Calculated properties

At the DFT (r2SCAN) level, an O vacancy with added F near the interface of orthorhombic Hf0.5Zr0.5O2(100) on amorphous SiO2 (0.3 Å into the orthorhombic Hf0.5Zr0.5O2 from interface 2) (remark: one site in one model; shallow levels aren't counted; the defect moves or rebonds away from this site; includes a wider rearrangement of the stack) shows a stable charge across the gap of orthorhombic Hf0.5Zr0.5O2 of 1 e.